DFT results

At the HSE03 level, SrLuCuS3 (space group Cmcm, no. 63) shows a calculated band gap of 2.12 eV.
At the GGA-PBEsol level, LiHfIrGe (space group F-43m, no. 216) shows a calculated band gap of 1.11 eV.
At the HSE06 hybrid DFT level, SrInClBr2 (space group P21/m, no. 11) shows a calculated band gap of 3.67 eV.
At the RS-DDH level, Sr3CaO4 (space group Pm-3m) (-0.5% uniaxial strain along [001]) shows a calculated band gap of 5.60 eV.
At the SG4 level, Ti4MoV3C4 (space group R3m) shows a calculated band gap of 0.00 eV.
At the DD-r2SCANH level, Sc2YAlO6 (space group R-3) shows a calculated band gap of 7.08 eV.
According to r2SCAN meta-GGA, FrSr2F5 (space group I4/mmm) has a calculated band gap of 6.42 eV.
According to HISS+SOC, PdNiSn4 (space group P4/mmm, no. 123) (on the lattice of PdAuSn4) has a calculated band gap of 0.00 eV.
According to PBEsol+SOC, VPt3 (space group Fmmm, no. 69) has a calculated band gap of 0.00 eV.
At the DFT-LDA level, CdGaAsSe (space group R3m, no. 160) (remark: doubtful: the gap is so narrow that the bands may be crossed or inverted) shows a calculated band gap of 0.09 eV.
At the DD-PBE0 level, SrCaZn2Cl8 (space group I-4, no. 82) (+5.4% shear strain between [001] and [110]) shows a calculated band gap of 7.35 eV.
At the GGA-PBEsol level, Ba2HFI2 (space group P-4m2, no. 115) shows a calculated band gap of 3.43 eV.